DFT results

ordered SrHf$_{0.5}$Zr$_{0.5}$O$_{3}$ (P4/mmm), at 20 gigapascals / DFT (PBEsol) / ΔV/V$_{0}$: -9.113 %